Computed values

crystal & symmetry & case & method & result \\
\hline
ordered Sn$_{0.5}$Ge$_{0.5}$S$_{2}$ & - & ultrathin sheet, at the lattice parameters of SnGeSe$_{4}$ & GGA-PBE & mean distance to the nearest neighbour 2.524 Å; height between the outermost atoms 2.784 Å; mean distance from the S site to its 3 nearest neighbours 2.570 Å \\
A15 Mo$_{3}$Si & - & +3% shear deformation between [110] and [001] & GGA-PBEsol & mean distance to the nearest neighbour 2.498 Å; shortest distance from Mo to its first shell of neighbours 2.432 Å; longest distance from Mo to its first shell of neighbours 3.018 Å \\
BaCuGaP$_{2}$ & I$\bar{4}$m2, No. 119 & +2.25% shear deformation between [100] and [001] & GGA-PBE & mean distance to the nearest neighbour 2.625 Å; shortest distance from Ga to its first shell of neighbours 2.430 Å; longest distance from Ga to its first shell of neighbours 2.492 Å \\
W$_{2}$Mo$_{2}$Se$_{7}$Te & P3m1, No. 156 & -4.5% biaxial strain parallel to (0001), zero out-of-plane strain & PBE+D3(BJ) & mean distance to the nearest neighbour 2.522 Å; shortest distance from Mo to its first shell of neighbours 2.494 Å; longest distance from Mo to its first shell of neighbours 2.684 Å \\
Ga2Sb2S3Te3 & - & sheet, on the lattice of Sc2Sb2S3Te3 & GGA-PBEsol & mean distance to the nearest neighbour 2.490 Å; height between the outermost atoms 7.308 Å; mean distance from the Ga site to its 6 nearest neighbours 2.860 Å \\
CuGaW$_{2}$O$_{8}$ & P2, No. 3 & +1.5% shear deformation between [001] and [010] & GGA-PBEsol & mean distance to the nearest neighbour 1.889 Å; shortest distance from Cu to its first shell of neighbours 2.035 Å; longest distance from Cu to its first shell of neighbours 2.201 Å \\
ordered HgS$_{0.25}$Se$_{0.75}$ & Pm, No. 6 & at the lattice parameters of Cd$_{4}$SSe$_{3}$ & GGA-PBEsol & mean distance to the nearest neighbour 2.579 Å; mean distance from the Hg site to its 4 nearest neighbours 2.610 Å \\
EuBi$_{2}$O$_{4}$Cl & P4/mmm, No. 123 & at the lattice parameters of EuBi$_{2}$O$_{4}$Br & GGA-PBE & mean distance to the nearest neighbour 2.446 Å; mean distance from the Cl site to its 20 nearest neighbours 3.720 Å \\
NbReS$_{4}$ & - & ultrathin sheet, +2.4% in-plane biaxial strain & GGA-PBE & mean distance to the nearest neighbour 2.426 Å; height between the outermost atoms 3.143 Å; shortest distance from Nb to its first shell of neighbours 2.472 Å; longest distance from Nb to its first shell of neighbours 2.483 Å \\
LaScSi2O7 & C2 & on the lattice of LuScSi2O7 & GGA-PBE & mean distance to the nearest neighbour 1.721 Å; mean distance from the La site to its 6 nearest neighbours 2.382 Å \\
PdCuIn & P3m1, No. 156 & at the lattice parameters of AuCuIn & GGA-PBE & mean distance to the nearest neighbour 2.742 Å; mean distance from the Pd site to its 11 nearest neighbours 2.965 Å \\
CdZn$_{2}$O$_{3}$ & Cm, No. 8 & +3.6% biaxial strain parallel to (001), zero out-of-plane strain & GGA-PBEsol & mean distance to the nearest neighbour 2.041 Å; shortest distance from O to its first shell of neighbours 1.964 Å; longest distance from O to its first shell of neighbours 2.220 Å \\